At the r2SCAN level, La4Fe2AlGaC2 (space group I4/mmm) (remark: doubtful: the cell and its end members may not have kept one structure) shows an excess enthalpy over a mechanical mixture of P4/mmm La2FeGaC and P4/mmm La2FeAlC of 1.295 meV/atom.